Calculations on Zn4Te2SSe (space group C2) (C2 order) with PET-OMat-S (machine-learned potential) yield a ΔHf of -0.58 eV/atom. Calculations on PbTiO2S (space group Amm2) (at 12 GPa) with PBE yield a volume of 14.5 Å³/atom.